First-principles data

Calculations on a bilayer of H-MoSeTe (Te-Mo-Se from the bottom) on H-MoSeTe (Se-Mo-Te from the bottom) in AbA AbA stacking (sites lettered from the bottom, anions in capitals) with optB86b-vdW (remark: not checked against measurements; sensitive to the choice of valence shells) yield a ΔE relative to AbA BcB stacking of 74.73 meV per unit cell and a vertical distance between the nearest atomic planes of adjacent layers of 4.182 angstrom. With r2SCAN+rVV10, we obtain for a bilayer of WSSe (S-W-Se from the bottom) on WSSe (Se-W-S from the bottom) with its upper layer shifted 5/12 of the cell's long diagonal from AbA AbA stacking (at -2% biaxial strain, sites lettered from the bottom, anions in capitals, AbA BcB is at 1/3) (remark: not checked against measurements) a ΔE relative to AbA BcB stacking of 7.94 meV per unit cell, a vertical distance between the nearest atomic planes of adjacent layers of 3.179 angstrom and an electrostatic potential offset between vacuum plateaus (top minus bottom) of -37.3 mV. Calculations on a MoSSe homobilayer with atomic sequence Se-Mo-S-S-Mo-Se from the bottom, stacked midway between AbA BcB and AbA CaC (at +2% biaxial strain, sites lettered from the bottom, anions in capitals) with HSE06-D3(BJ) on r2SCAN+rVV10 geometries (remark: not checked against measurements; sensitive to the layer spacing, which this method didn't relax) yield a ΔE relative to AbA BcB stacking of 27.00 meV per unit cell. With r2SCAN+rVV10, we obtain for a bilayer of H-WSeTe (Se-W-Te from the bottom) midway between AbA BcB and AbA CaC stacking (sites lettered from the bottom, anions in capitals) (remark: not checked against measurements) a ΔE relative to AbA BcB stacking of 19.21 meV per unit cell, a vertical distance between the nearest atomic planes of adjacent layers of 3.539 angstrom and an electrostatic potential offset between vacuum plateaus (top minus bottom) of 1394.8 mV.